Calculated properties

According to HSE06, Co on In's site in InAl3P4 (P-43m) (an ordered alloy) (remark: a charge may not be stable; this method missed its lab check) has a most positive thermodynamically stable charge state of 1 e. According to PBEsol at r2SCAN's lattice, C on O's site next to Sc on Hf's site in HfO2 (Pca21) (charge +3, at a 3-fold site of O, C1 symmetry, local vibrational mode: the highest of 3) (remark: its lab check passed, but had no case like this) has a harmonic vibrational frequency of 1278 1/cm. At the r²SCAN level, Sb-substituted In2O3 (Ia-3, 1.56% of In atoms replaced, dopant density 4.8×10²⁰ cm⁻³) (neutral dopant in a periodic supercell, site coordinated by 6 O, undoped r2SCAN lattice parameters, without SOC) (remark: not checked against measurements) shows a Fermi energy measured from the bottom of the conduction band for rigid filling of the undoped host bands with as many electrons of 1.207 eV and a rigid-band density of states at the Fermi level of the undoped host at the same electron concentration of 1.6e+21 per eV per cm³. At the r2SCAN+rVV10 level, the reaction O-Ti(OMe)3* + H2O → O-Ti(OH)(OMe)2* + MeOH (co-reactant's ligand exchange; following O-H* + Ti(OMe)4 → O-Ti(OMe)3* + MeOH; the grafted Ti is bonded to one O and one OH of the surface) on α-cristobalite SiO2(101) with 4.9 single silanols per nm² (1.63 nm² cell) shows a lower limit for the imaginary reaction-coordinate frequency of the activated complex of 256 1/cm.